1. AuCu2Zn (space group I4/mmm), (100) surface, 7.5 Å film: DFT (PBEsol) (remark: doubtful: the k-mesh, or the interpolation on it, may be too coarse) density of states within about 0.2 eV of the Fermi level 0.312 states/eV per atom
2. (0 0 1) orthorhombic CaPd₂Sn surface (space group Pmmn), 10.6-Å-thick slab: r2SCAN meta-GGA density of states within about 0.2 eV of the Fermi level 0.359 states/eV per atom
3. (112̄0) trigonal MnFe₂Ni surface (space group P3m1), 7.3-Å-thick slab: DFT (PBEsol) (remark: doubtful) density of states within about 0.2 eV of the Fermi level 1.303 states/eV per atom, spin polarisation near the Fermi level -6.52 %, largest spin moment on one atom 3.316 μB
4. Mg2NiAg (space group Fm-3m), (110) surface, 6.7 Å film: r2SCAN meta-GGA density of states within about 0.2 eV of the Fermi level 0.490 states/eV per atom
5. orthorhombic Ba₆Mg₂In (space group Fmmm): HSE06 hybrid DFT density of states within about 0.2 eV of the Fermi level 0.793 states/eV per atom
6. (0 1 0) orthorhombic Fe₃Al₂ surface (space group Fdd2), 12.3-Å-thick slab: HISS (remark: doubtful: the cells may differ in a second way, such as a distortion that only some of them made, so their differences needn't come from the stated change) density of states within about 0.2 eV of the Fermi level 0.216 states/eV per atom, spin polarisation near the Fermi level -0.52 %, largest spin moment on one atom 2.952 μB
7. (1 0 0) tetragonal Ga₂SbS₄ surface (space group I4/m), 7.2-Å-thick slab: AM05 density of states within about 0.2 eV of the Fermi level 0.678 states/eV per atom
8. (1 0 0) tetragonal HfMn₄As₂ surface (space group P4₂/mnm), 3.5-Å-thick slab: DFT (PBEsol) (remark: doubtful) density of states within about 0.2 eV of the Fermi level 0.717 states/eV per atom, spin polarisation near the Fermi level -5.10 %, largest spin moment on one atom 3.445 μB
9. (101̄0) trigonal SrPt₂CuSi₂ surface (space group P3̄m1), 10.8-Å-thick slab: DFT (PBEsol) (remark: doubtful) density of states within about 0.2 eV of the Fermi level 0.369 states/eV per atom
10. cubic Ti₂CrIr (space group Fm3̄m): DFT-LDA density of states within about 0.2 eV of the Fermi level 0.873 states/eV per atom, mean Fermi velocity 3.226 10⁵ m/s, spin polarisation near the Fermi level -41.91 %, largest spin moment on one atom 0.821 μB
11. (1 1 0) tetragonal La₂ScZn surface (space group P4mm), 10.0-Å-thick slab: rMS-RPBEl density of states within about 0.2 eV of the Fermi level 1.205 states/eV per atom
12. tetragonal Ta₂WAl (space group P4/mmm): DFT (PBEsol) density of states within about 0.2 eV of the Fermi level 0.542 states/eV per atom, mean Fermi velocity 3.829 10⁵ m/s, shear modulus (Hill average) 91.45 GPa, Young's modulus (Hill average) 239.2 GPa, elastic constant C11 291.1 GPa, elastic constant C12 179.4 GPa